Simulation summary

- monoclinic Ni₂Mn₃O₈ [C2/m]: r2SCAN+U, with HSE06's ε∞ static k value 12